Computed values

4Hb-tantalum(IV) selenide, Se-site Ge (site 1 of 2), site fraction 1/24 by LDA (remark: doubtful: it includes the strain energy of another functional's geometry) → substitution energy 1.95 eV
Sn4P5N3 (R3, no. 146) by MACE-MPA-0 (machine-learned potential) (remark: doubtful: it relaxed to a cell whose proportions differ from the given one's by over 8%) → aggregate shear-wave velocity VS 1.565 km/s, θD^el 197.1 K